Calculated properties

Task: estimate the transition-state theory on ωB97M-V//r2SCAN+rVV10 result for the reaction [C6H6N]* + HfCl4 → Cl* + [C6H6N]HfCl3 at a full inhibitor layer of aniline (bound by aniline + OH* → C6H6N* + H2O; 4.6 per nm²) on hydroxylated monoclinic HfO2(-111), with 2.3 terminal OH and 2.3 bridging OH per nm² (1.31 nm² cell, gas at 10 Pa) (remark: not checked against measurements; a higher saddle may lie on the way; an unconfirmed saddle; with estimated vibrations).
Answer: Arrhenius activation energy of the reaction from the adsorbed state (250 °C) 2.54 eV, log10 of the rate constant of the reaction from the adsorbed state in s⁻¹ (250 °C) -13.3, log10 of the reverse rate constant in s⁻¹ (250 °C) -11.0 and log10 of the reaction probability per collision (250 °C) -26.6

Task: estimate the transition-state theory on r2SCAN+rVV10 result for tricarbonyl(trimethylenemethane)ruthenium adsorbed on a full inhibitor layer of iodoethane (bound by EtI → C2H5* + I*; 1.7 per nm²), less one molecule per cell, on bare TiN(100) (1.78 nm² cell, gas at 10 Pa) (remark: not checked against measurements; a better pose may have been missed; its electronic state is in doubt; with estimated vibrations).
Answer: log10 of the equilibrium fractional coverage by the intact molecule, ignoring reactions (250 °C) -3.9

Task: estimate the transition-state theory on optB88-vdW//r2SCAN+rVV10 result for the reaction Ru(PhEt)(Et-chd) → Ru(PhEt)* + Et-chd* (Ru(PhEt)(Et-chd) = (1-ethyl-1,4-cyclohexadiene)(ethylbenzene)ruthenium) at a full inhibitor layer of acetic acid (bound by AcOH → C2H3O2* + ½ H2; 6.7 per nm²) on bare Cu(111) surface (at a gas pressure of 10 Pa, in a 1.48 nm² simulation cell) (remark: not checked against measurements; a surface atom is drawn up, over an unknown barrier; from a constrained structure, not a true saddle; with estimated vibrations).
Answer: log10 of the rate constant of the reaction from the adsorbed state in s⁻¹ (250 °C) -7.8

Task: estimate the RPBE//r2SCAN+rVV10 result for a full inhibitor layer of butanethiol (bound by BuSH → C4H9S* + ½ H2) on bare Ir(111) surface (supercell area 1.59 nm², surface density 5.7 molecules per nm²) (remark: r2SCAN+rVV10 missed its lab check on layers' densities and losses).
Answer: mean reaction energy per molecule -0.18 eV

Q: What does r2SCAN+rVV10 give for MoO2Cl2 adsorbed on (110)-oriented W with a (2×1) superstructure of O in threefold hollows (one O per two surface W atoms) (simulation cell cross-section 1.13 nm²) (remark: a bond of the adsorbed molecule is much longer than in the gas)?
A: The shortest distance from the molecule's Mo to the surface's W is 2.63 Å, the shortest distance from the molecule's O to the surface's W is 2.08 Å, the shortest distance from the molecule's Mo to the surface's O is 2.23 Å, the elongation of the molecule's most stretched Mo-O bond on adsorption is 24 % and the net Bader charge of the adsorbed molecule is -1.37 e.

Q: What does transition-state theory on r2SCAN+rVV10 give for the reaction Ru(EtCp)2 → C14H17Ru* + H* (by C-H scission, with the H going to the surface's O; Ru(EtCp)2 = bis(ethylcyclopentadienyl)ruthenium) at a full inhibitor layer of butanethiol (bound by BuSH → C4H9S* + ½ H2; 5.7 per nm²) on Ru(0001) surface covered by a quarter monolayer of oxygen on hcp sites in a (2×2) pattern (at a gas pressure of 10 Pa, in a 1.76 nm² simulation cell) (remark: not checked against measurements; from a constrained structure, not a true saddle; the final products' energy is unknown; the inhibitors move aside, over an unknown barrier; with estimated vibrations)?
A: The log10 of the net rate per site in s⁻¹, ignoring competing reactions (150 °C) is -51.7, the log10 of the net rate per site in s⁻¹, ignoring competing reactions (250 °C) is -42.0 and the log10 of the net rate per site in s⁻¹, ignoring competing reactions (350 °C) is -35.4.

Q: What does r2SCAN+rVV10 give for the reaction O-H* + WF6 → O-WF5* + HF at a full inhibitor layer of (dimethylamino)trimethylsilane (bound by SiMe3(NMe2) + H* → SiC3H9* + C2H7N; 2.7 per nm²) on a-Al₂O₃ with an OH site density of 7.2 sites/nm² (simulation cell cross-section 1.11 nm²) (remark: not checked against measurements; one patch of a glass that a learned potential made; the slab has a lower form)?
A: The transition-state energy (relative to the separated reactants) is 0.90 eV, the activation barrier (from the adsorbed state) is 1.36 eV, the shift of the transition-state energy by the inhibitor (inhibited less uninhibited surface, each at its best site) is 1.62 eV, the reaction energy (from the separated reactants to the adsorbed products) is 0.32 eV and the reaction energy (from the separated reactants to the separated products) is 0.12 eV.

Q: What does HSE06-D3(BJ)//r2SCAN+rVV10 give for the reaction O-H* + RuCpEt(CO)2 → O-RuEt(CO)2* + CpH (RuCpEt(CO)2 = dicarbonyl(cyclopentadienyl)(ethyl)ruthenium) on wz-CoO(0001) with 5.7 bridging OH nm⁻², as a model of the native oxide on cobalt (simulation cell cross-section 1.40 nm²) (remark: r2SCAN+rVV10 missed its lab check on barriers)?
A: The activation barrier (from the adsorbed state) is 1.79 eV and the transition-state energy (relative to the separated reactants) is 0.96 eV.

Q: What does HSE06-D3(BJ)//r2SCAN+rVV10 give for dicarbonyl(cyclopentadienyl)(ethyl)ruthenium adsorbed on a full inhibitor layer of acetic acid (bound by AcOH + OH* → C2H3O2* + H2O; 3.4 per nm²) on a-SiO₂ with an OH site density of 4.1 sites/nm² (simulation cell cross-section 1.45 nm²) (remark: not checked against measurements; one patch of a glass that a learned potential made; the slab has a lower form)?
A: The molecular adsorption energy (negative if bound) is -0.75 eV.

Task: estimate the transition-state theory on r2SCAN+rVV10 result for the reaction [C2H6N]* + Ru(EtCp)2 → EtCp* + [C2H6N]Ru(EtCp) (Ru(EtCp)2 = bis(ethylcyclopentadienyl)ruthenium) at a full inhibitor layer of (dimethylamino)trimethylsilane (bound by SiMe3(NMe2) → SiC3H9* + C2H6N*; 1.1 per nm²) on Mo(110), with half a layer of O in threefold hollows (2×1) (1.82 nm² cell, gas at 10 Pa) (remark: not checked against measurements; a structure isn't fully relaxed; from a constrained structure, not a true saddle; the products lie above the transition state; with estimated vibrations).
Answer: log10 of the prefactor of the reaction from the adsorbed state in s⁻¹ (250 °C) 13.5 and log10 of the rate constant of the reaction from the adsorbed state in s⁻¹ (250 °C) -17.5

Q: What does transition-state theory on optB88-vdW//r2SCAN+rVV10 give for the reaction HfCl4 → HfCl3* + Cl* at a full inhibitor layer of butylphosphonic acid (bound by BuPO3H2 → PC4H10O3* + ½ H2; 4.8 per nm²), less one molecule per cell, on bare Pt(111) surface (at a gas pressure of 10 Pa, in a 1.67 nm² simulation cell) (remark: not checked against measurements; an unconfirmed saddle; the product can fall back, so it assumes a further step that takes 1 s; the reference layer relaxed to a lower form; with estimated vibrations)?
A: The log10 of the net rate per site in s⁻¹, ignoring competing reactions (150 °C) is -3.6, the log10 of the net rate per site in s⁻¹, ignoring competing reactions (250 °C) is -2.7 and the log10 of the net rate per site in s⁻¹, ignoring competing reactions (350 °C) is -2.1.

Q: What does r2SCAN+rVV10 give for the reaction O-[C6H11]* + Ru(EtCp)2 → O-Ru(EtCp)* + [C6H11]EtCp (Ru(EtCp)2 = bis(ethylcyclopentadienyl)ruthenium) at a full inhibitor layer of 3-hexyne (bound by hexyne + H* → C6H11*; 2.8 per nm²), less one molecule per cell, on Cu2O(100) with 5.6 bridging OH per nm² (a model of copper's native oxide) (1.43 nm² cell) (remark: not checked against measurements; from a constrained structure, not a true saddle)?
A: The transition-state energy (relative to the separated reactants) is 2.81 eV and the activation barrier (from the adsorbed state) is 3.90 eV.

Task: estimate the transition-state theory on HSE06-D3(BJ)//r2SCAN+rVV10 result for the reaction N-H* + Ru(EtCp)2 → N-Ru(EtCp)* + EtCpH (Ru(EtCp)2 = bis(ethylcyclopentadienyl)ruthenium) at a full inhibitor layer of pinacolborane (bound by HBpin + H* → BC6H12O2* + H2; 1.7 per nm²), less one molecule per cell, on amorphous Si₃N₄ with 4.3×10¹⁴ cm⁻² NH₂ and 4.3×10¹⁴ cm⁻² NH (at a gas pressure of 10 Pa, in a 1.16 nm² simulation cell) (remark: not checked against measurements; its edge-sharing tetrahedra may be unusually reactive; one patch of a glass that a learned potential made; the slab has a lower form; with estimated vibrations).
Answer: log10 of the net rate per site in s⁻¹, ignoring competing reactions (150 °C) -19.2, log10 of the net rate per site in s⁻¹, ignoring competing reactions (250 °C) -14.8 and log10 of the net rate per site in s⁻¹, ignoring competing reactions (350 °C) -12.3

Q: What does transition-state theory on rev-vdW-DF2//r2SCAN+rVV10 give for the reaction Ru(PhEt)* + H2 → RuH(PhEt·H)* on amorphous MoO3 with 4.1 OH per nm² (a model of molybdenum's native oxide), carrying the product of Ru(PhEt)(Et-chd) → Ru(PhEt)* + Et-chd (at a gas pressure of 10 Pa, in a 1.46 nm² simulation cell) (remark: not checked against measurements; a lower path may exist; a structure isn't fully relaxed; an approximate top, which may be no true saddle; includes a rearrangement of the surface; its electronic state is in doubt; one patch of a glass that a learned potential made; the precursor's own reaction is doubtful; the product can fall back, so it assumes a further step that takes 1 s; with estimated vibrations)?
A: The log10 of the net rate per site in s⁻¹, ignoring competing reactions (150 °C) is -12.6, the log10 of the net rate per site in s⁻¹, ignoring competing reactions (250 °C) is -12.2, the log10 of the net rate per site in s⁻¹, ignoring competing reactions (350 °C) is -12.0 and the log10 of the net rate per site in s⁻¹, ignoring competing reactions (450 °C) is -11.8.

Task: estimate the r2SCAN+rVV10 result for the reaction [C4H8O]H* + MoCl5 → [C4H8O]MoCl4* + HCl at a full inhibitor layer of butanal (bound by butanal + H* → C4H9O*; 3.0 per nm²), less one molecule per cell, on hydroxylated monoclinic ZrO2(-111), with 4.5 bridging OH per nm² (1.33 nm² cell) (remark: other bonds change too).
Answer: reacting H-Cl distance at the transition state 1.93 Å, reacting Mo-O distance at the transition state 1.88 Å, reacting O-H distance at the transition state 1.03 Å and reacting Mo-Cl distance at the transition state 4.03 Å